the gas-phase reaction In(OMe)3 → In(OMe)2 + OMe was studied in a collision-limit estimate on ωB97M(2)//PBE0-D3(BJ) (remark: not checked against measurements), where its log10 of an upper bound on the high-pressure rate constant in s⁻¹ (200 °C) equals -12.5, its log10 of an upper bound on the high-pressure rate constant in s⁻¹ (300 °C) equals -7.0 and its log10 of an upper bound on the high-pressure rate constant in s⁻¹ (400 °C) equals -3.2.
Within a collision-limit estimate on ωB97M(2)//PBE0-D3(BJ), the gas-phase reaction BCl3 → BCl2 + Cl (remark: not checked against measurements) is found to have a log10 of an upper bound on the high-pressure rate constant in s⁻¹ (200 °C) of -37.4, a log10 of an upper bound on the high-pressure rate constant in s⁻¹ (300 °C) of -27.9 and a log10 of an upper bound on the high-pressure rate constant in s⁻¹ (400 °C) of -21.1.
the gas-phase reaction InMe2(acac) → InMe2 + acac (acac: acetylacetonato) was studied in a collision-limit estimate on ωB97M-V//PBE0-D3(BJ) (remark: not checked against measurements), where its log10 of an upper bound on the high-pressure rate constant in s⁻¹ (200 °C) equals -23.6, its log10 of an upper bound on the high-pressure rate constant in s⁻¹ (300 °C) equals -15.9 and its log10 of an upper bound on the high-pressure rate constant in s⁻¹ (400 °C) equals -10.5.
the gas-phase reaction P(nPr)3 → P(nPr)2 + nPr was studied in a collision-limit estimate on ωB97M-V//PBE0-D3(BJ) (remark: not checked against measurements), where its log10 of an upper bound on the high-pressure rate constant in s⁻¹ (200 °C) equals -12.6, its log10 of an upper bound on the high-pressure rate constant in s⁻¹ (300 °C) equals -6.8 and its log10 of an upper bound on the high-pressure rate constant in s⁻¹ (400 °C) equals -2.7.
the gas-phase reaction [ZnMeF]2 → 2 ZnMeF was studied in a collision-limit estimate on CCSD(T)//PBE0-D3(BJ) (remark: not checked against measurements), where its log10 of an upper bound on the high-pressure rate constant in s⁻¹ (200 °C) equals 2.6, its log10 of an upper bound on the high-pressure rate constant in s⁻¹ (300 °C) equals 5.0 and its log10 of an upper bound on the high-pressure rate constant in s⁻¹ (400 °C) equals 6.7.
Within a collision-limit estimate on ωB97M-V//PBE0-D3(BJ), the gas-phase reaction SnCl3(acac) → SnCl2(acac) + Cl (acac: acetylacetonato) (remark: not checked against measurements) is found to have a log10 of an upper bound on the high-pressure rate constant in s⁻¹ (200 °C) of -20.8, a log10 of an upper bound on the high-pressure rate constant in s⁻¹ (300 °C) of -14.2 and a log10 of an upper bound on the high-pressure rate constant in s⁻¹ (400 °C) of -9.5.
Within a collision-limit estimate on PBE0-D3(BJ), the gas-phase reaction AsCl3 → AsCl2 + Cl (remark: not checked against measurements) is found to have a log10 of an upper bound on the high-pressure rate constant in s⁻¹ (200 °C) of -16.9, a log10 of an upper bound on the high-pressure rate constant in s⁻¹ (300 °C) of -11.0 and a log10 of an upper bound on the high-pressure rate constant in s⁻¹ (400 °C) of -6.8.
the gas-phase reaction Co(triaz)2 → Co(triaz) + triaz (triaz: 1,3-diisopropyltriazenido) was studied in a collision-limit estimate on r²SCAN-D4//PBE0-D3(BJ) (remark: not checked against measurements; a ground state's spin is unsure), where its log10 of an upper bound on the high-pressure rate constant in s⁻¹ (200 °C) equals -19.1, its log10 of an upper bound on the high-pressure rate constant in s⁻¹ (300 °C) equals -12.3 and its log10 of an upper bound on the high-pressure rate constant in s⁻¹ (400 °C) equals -7.4.
Within a collision-limit estimate on CCSD(T)//PBE0-D3(BJ), the gas-phase reaction SnH3Ph → SnH3 + Ph (remark: not checked against measurements) is found to have a log10 of an upper bound on the high-pressure rate constant in s⁻¹ (200 °C) of -18.4, a log10 of an upper bound on the high-pressure rate constant in s⁻¹ (300 °C) of -12.1 and a log10 of an upper bound on the high-pressure rate constant in s⁻¹ (400 °C) of -7.7.
the gas-phase reaction GeF → Ge + F was studied in a collision-limit estimate on ωB97M-V//PBE0-D3(BJ) (remark: not checked against measurements), where its log10 of an upper bound on the high-pressure rate constant in s⁻¹ (200 °C) equals -41.0, its log10 of an upper bound on the high-pressure rate constant in s⁻¹ (300 °C) equals -31.3 and its log10 of an upper bound on the high-pressure rate constant in s⁻¹ (400 °C) equals -24.4.
Within a collision-limit estimate on CCSD(T)//PBE0-D3(BJ), the gas-phase reaction [YCl3]2 → 2 YCl3 (remark: not checked against measurements) is found to have a log10 of an upper bound on the high-pressure rate constant in s⁻¹ (200 °C) of -5.7, a log10 of an upper bound on the high-pressure rate constant in s⁻¹ (300 °C) of -1.4 and a log10 of an upper bound on the high-pressure rate constant in s⁻¹ (400 °C) of 1.5.
the gas-phase reaction Zr(NMe2)4(NHMe2) → Zr(NMe2)4 + HNMe2 was studied in a collision-limit estimate on r²SCAN-D4//PBE0-D3(BJ) (remark: not checked against measurements; at the collision or kT/h limit), where its log10 of an upper bound on the high-pressure rate constant in s⁻¹ (200 °C) equals 13.0.
Within a collision-limit estimate on r²SCAN-D4//PBE0-D3(BJ), the gas-phase reaction GaBr3(NH2Me) → GaBr3 + MeNH2 (remark: not checked against measurements) is found to have a log10 of an upper bound on the high-pressure rate constant in s⁻¹ (200 °C) of 2.8, a log10 of an upper bound on the high-pressure rate constant in s⁻¹ (300 °C) of 5.5 and a log10 of an upper bound on the high-pressure rate constant in s⁻¹ (400 °C) of 7.4.
the gas-phase reaction GaEt3(OH2) → GaEt3 + H2O was studied in a collision-limit estimate on CCSD(T)//PBE0-D3(BJ) (remark: not checked against measurements; at the collision or kT/h limit), where its log10 of an upper bound on the high-pressure rate constant in s⁻¹ (300 °C) equals 13.1.
the gas-phase reaction [ZnHF]2 → 2 ZnHF was studied in a collision-limit estimate on CCSD(T)//PBE0-D3(BJ) (remark: not checked against measurements), where its log10 of an upper bound on the high-pressure rate constant in s⁻¹ (200 °C) equals 1.4, its log10 of an upper bound on the high-pressure rate constant in s⁻¹ (300 °C) equals 3.9 and its log10 of an upper bound on the high-pressure rate constant in s⁻¹ (400 °C) equals 5.7.
the gas-phase reaction MoI5 → MoI4 + I was studied in a collision-limit estimate on CCSD(T)//PBE0-D3(BJ) (remark: not checked against measurements), where its log10 of an upper bound on the high-pressure rate constant in s⁻¹ (200 °C) equals 8.5, its log10 of an upper bound on the high-pressure rate constant in s⁻¹ (300 °C) equals 9.9 and its log10 of an upper bound on the high-pressure rate constant in s⁻¹ (400 °C) equals 10.8.
the gas-phase reaction SbCl3(NH3) → SbCl3 + NH3 was studied in a collision-limit estimate on ωB97M(2)//PBE0-D3(BJ) (remark: not checked against measurements; at the collision or kT/h limit), where its log10 of an upper bound on the high-pressure rate constant in s⁻¹ (400 °C) equals 13.1.
Within a collision-limit estimate on CCSD(T)//PBE0-D3(BJ), the gas-phase reaction PMe2(OiPr) → PMe2 + OiPr (remark: not checked against measurements) is found to have a log10 of an upper bound on the high-pressure rate constant in s⁻¹ (200 °C) of -20.5, a log10 of an upper bound on the high-pressure rate constant in s⁻¹ (300 °C) of -13.5 and a log10 of an upper bound on the high-pressure rate constant in s⁻¹ (400 °C) of -8.6.
Within a collision-limit estimate on CCSD(T)//PBE0-D3(BJ), the gas-phase reaction Ti(OMe)3(OEt) → Ti(OMe)3 + OEt (remark: not checked against measurements) is found to have a log10 of an upper bound on the high-pressure rate constant in s⁻¹ (200 °C) of -22.9, a log10 of an upper bound on the high-pressure rate constant in s⁻¹ (300 °C) of -15.1 and a log10 of an upper bound on the high-pressure rate constant in s⁻¹ (400 °C) of -9.6.
Within a collision-limit estimate on CCSD(T)//PBE0-D3(BJ), the gas-phase reaction LaCl3(NH3) → LaCl3 + NH3 (remark: not checked against measurements) is found to have a log10 of an upper bound on the high-pressure rate constant in s⁻¹ (200 °C) of 4.1, a log10 of an upper bound on the high-pressure rate constant in s⁻¹ (300 °C) of 6.4 and a log10 of an upper bound on the high-pressure rate constant in s⁻¹ (400 °C) of 8.0.
the gas-phase reaction AlMe2(dmp) → AlMe2 + dmp (dmp: 3-dimethylaminopropyl) was studied in a collision-limit estimate on PBE0-D3(BJ) (remark: not checked against measurements), where its log10 of an upper bound on the high-pressure rate constant in s⁻¹ (200 °C) equals -24.0, its log10 of an upper bound on the high-pressure rate constant in s⁻¹ (300 °C) equals -16.2 and its log10 of an upper bound on the high-pressure rate constant in s⁻¹ (400 °C) equals -10.7.
the gas-phase reaction Ni(MeCp)(allyl) → Ni(allyl) + MeCp was studied in a collision-limit estimate on PBE0-D3(BJ) (remark: not checked against measurements), where its log10 of an upper bound on the high-pressure rate constant in s⁻¹ (200 °C) equals -18.9, its log10 of an upper bound on the high-pressure rate constant in s⁻¹ (300 °C) equals -12.0 and its log10 of an upper bound on the high-pressure rate constant in s⁻¹ (400 °C) equals -7.2.
Within a collision-limit estimate on r²SCAN-D4//PBE0-D3(BJ), the gas-phase reaction BH3(SMe2) → BH3 + Me2S (remark: not checked against measurements) is found to have a log10 of an upper bound on the high-pressure rate constant in s⁻¹ (200 °C) of 3.8, a log10 of an upper bound on the high-pressure rate constant in s⁻¹ (300 °C) of 6.1 and a log10 of an upper bound on the high-pressure rate constant in s⁻¹ (400 °C) of 7.7.
the gas-phase reaction TaH5 → TaH4 + H was studied in a collision-limit estimate on ωB97M(2)//PBE0-D3(BJ) (remark: not checked against measurements), where its log10 of an upper bound on the high-pressure rate constant in s⁻¹ (200 °C) equals -13.0, its log10 of an upper bound on the high-pressure rate constant in s⁻¹ (300 °C) equals -7.9 and its log10 of an upper bound on the high-pressure rate constant in s⁻¹ (400 °C) equals -4.3.
Within a collision-limit estimate on ωB97M-V//PBE0-D3(BJ), the gas-phase reaction CoCl2(tmeda) → CoCl(tmeda) + Cl (tmeda: tetramethylethylenediamine) (remark: not checked against measurements) is found to have a log10 of an upper bound on the high-pressure rate constant in s⁻¹ (200 °C) of -29.0, a log10 of an upper bound on the high-pressure rate constant in s⁻¹ (300 °C) of -20.9 and a log10 of an upper bound on the high-pressure rate constant in s⁻¹ (400 °C) of -15.3.
Within a collision-limit estimate on PBE0-D3(BJ), the gas-phase reaction BCl(OH)2 → BCl(OH) + OH (remark: not checked against measurements) is found to have a log10 of an upper bound on the high-pressure rate constant in s⁻¹ (200 °C) of -47.1, a log10 of an upper bound on the high-pressure rate constant in s⁻¹ (300 °C) of -35.6 and a log10 of an upper bound on the high-pressure rate constant in s⁻¹ (400 °C) of -27.6.
the gas-phase reaction HfCl3(OiPr) → HfCl2(OiPr) + Cl was studied in a collision-limit estimate on PBE0-D3(BJ) (remark: not checked against measurements), where its log10 of an upper bound on the high-pressure rate constant in s⁻¹ (200 °C) equals -39.0, its log10 of an upper bound on the high-pressure rate constant in s⁻¹ (300 °C) equals -29.3 and its log10 of an upper bound on the high-pressure rate constant in s⁻¹ (400 °C) equals -22.5.
the gas-phase reaction Os(CO)3 → Os(CO)2 + CO was studied in a collision-limit estimate on CCSD(T)//PBE0-D3(BJ) (remark: not checked against measurements; spin-orbit coupling is treated only roughly; a ground state's spin is unsure), where its log10 of an upper bound on the high-pressure rate constant in s⁻¹ (200 °C) equals -5.7, its log10 of an upper bound on the high-pressure rate constant in s⁻¹ (300 °C) equals -1.8 and its log10 of an upper bound on the high-pressure rate constant in s⁻¹ (400 °C) equals 0.9.
the gas-phase reaction ZnCl(acac) → ZnCl + acac (acac: acetylacetonato) was studied in a collision-limit estimate on ωB97M(2)//PBE0-D3(BJ) (remark: not checked against measurements), where its log10 of an upper bound on the high-pressure rate constant in s⁻¹ (200 °C) equals -25.6, its log10 of an upper bound on the high-pressure rate constant in s⁻¹ (300 °C) equals -17.7 and its log10 of an upper bound on the high-pressure rate constant in s⁻¹ (400 °C) equals -12.1.
Within a collision-limit estimate on CCSD(T)//PBE0-D3(BJ), the gas-phase reaction SiCl(OH)3 → SiCl(OH)2 + OH (remark: not checked against measurements) is found to have a log10 of an upper bound on the high-pressure rate constant in s⁻¹ (200 °C) of -43.8, a log10 of an upper bound on the high-pressure rate constant in s⁻¹ (300 °C) of -32.9 and a log10 of an upper bound on the high-pressure rate constant in s⁻¹ (400 °C) of -25.3.
the gas-phase reaction Ir(iPr-fmd)3 → Ir(iPr-fmd)2 + iPr-fmd (iPr-fmd: N,N'-diisopropylformamidinato) was studied in a collision-limit estimate on PBE0-D3(BJ) (remark: not checked against measurements), where its log10 of an upper bound on the high-pressure rate constant in s⁻¹ (200 °C) equals -7.6, its log10 of an upper bound on the high-pressure rate constant in s⁻¹ (300 °C) equals -2.3 and its log10 of an upper bound on the high-pressure rate constant in s⁻¹ (400 °C) equals 1.5.
the gas-phase reaction Al(NMe2) → Al + NMe2 was studied in a collision-limit estimate on ωB97M(2)//PBE0-D3(BJ) (remark: not checked against measurements), where its log10 of an upper bound on the high-pressure rate constant in s⁻¹ (200 °C) equals -24.2, its log10 of an upper bound on the high-pressure rate constant in s⁻¹ (300 °C) equals -17.0 and its log10 of an upper bound on the high-pressure rate constant in s⁻¹ (400 °C) equals -11.9.